Simulation summary

[HISS] Cl occupying the oxygen site in amorphous 5:1:6 In-Ga-Zn oxide, O site with bonds to Zn (1.90, 1.93 Å) and In (2.09 Å) before defect formation, ε_F at the CBM, μ = ½E(Cl2) and ½E(O2) (remark: a learned potential made the glass; not checked against measurements; one site in one model; the ion has left its site, so it's more like an interstitial near a neutral vacancy; includes a lasting rearrangement of the glass): energy required to form the defect in charge state -1 = 3.21 eV
[rev-vdW-DF2] SiCl on Si/Rh(111) at an Si precoverage of 15.9 atoms/nm², periodic surface cell of 1.01 square nanometres (remark: this method missed its lab check on clean surfaces): reaction energy to form it from the gases SiH4, HCl and H2 = -1.23 eV, change in adsorbate binding energy from the clean surface (positive = weakened, negative = strengthened) = 1.64 eV
[optB88-vdW//rev-vdW-DF2] Mo(CH3)Br3* on Mo(110) (remark: the same calculation in rev-vdW-DF2 missed its lab check; some starts fell apart, so it may be short-lived): E_f (vs. Mo(s), HBr(g), CH4(g), H2(g)) = -5.15 eV
[optB88-vdW//rev-vdW-DF2] CH(O)CH2CH2CHCHCH2CH2CH ring adsorbed on Ir(211) (remark: the same calculation in rev-vdW-DF2 missed its lab check): reaction energy to form it from the gases H2O, CH4 and H2 = 5.62 eV
[optB88-vdW//rev-vdW-DF2] CH2CHCH* on Ru(0001) (remark: the same calculation in rev-vdW-DF2 missed its lab check): formation energy w.r.t. CH4(g) + H2(g) = 2.09 eV
[optB88-vdW//rev-vdW-DF2] CH3CH(CH3)O* on Ni(111) (remark: the same calculation in rev-vdW-DF2 missed its lab check): reaction energy to form it from the gases CH4, H2O and H2 = 1.15 eV
[optB88-vdW//rev-vdW-DF2] Zn(Me-amd) adsorbed on Cu(111), Me-amd: N,N'-dimethylacetamidinate (remark: the same calculation in rev-vdW-DF2 missed its lab check): E_f (vs. Zn(s), CH4(g), NH3(g), H2(g)) = 3.59 eV
[DD-PBE0] N occupying the oxygen site in amorphous 3:1:1 In-Ga-Zn oxide, site: O, original coordination: 3 In (2.06, 2.06, 2.17 Å), Fermi level: CBM, reference states: ½N2 and ½O2 (remark: a learned potential made the glass; not checked against measurements, and a related check on crystals missed; one site in one model): energy required to form the defect in charge state +1 = 5.19 eV, energy required to form the defect in charge state -1 = 3.47 eV
[rev-vdW-DF2] Ru(cyclo[CCHCHCHCHCH])(chd) adsorbed on Ru/Si-terminated CsCl-type RuSi(110), chd: 1,3-cyclohexadiene (remark: this method missed its lab check): reaction energy of formation from solid ruthenium, gaseous CH4 and gaseous H2 = 11.82 eV
[r²SCAN+rVV10//rev-vdW-DF2] SiH2Br adsorbed on Si/Ti-terminated C54-TiSi2(131) (axes a < b < c) (remark: the same calculation in rev-vdW-DF2 missed its lab check): reaction energy to form it from the gases SiH4, HBr and H2 = -2.51 eV
[HISS] F on O's site in amorphous In-Ga-Zn oxide (In:Ga:Zn = 5:1:3), at an O site originally bonded to Zn at 2.10 Å, In at 2.10 Å, In at 2.12 Å, In at 2.33 Å, Fermi level at the conduction band minimum, against ½F2 and ½O2 (remark: a learned potential made the glass; not checked against measurements; one site in one model; the ion has left its site, so it's more like an interstitial near a neutral vacancy): energy required to form the defect in charge state -1 = 0.25 eV
[optB88-vdW//rev-vdW-DF2] CH3C(C)CH adsorbed on Si-terminated TaSi2(10-12) (remark: the same calculation in rev-vdW-DF2 missed its lab check): formation energy w.r.t. CH4(g) + H2(g) = 2.94 eV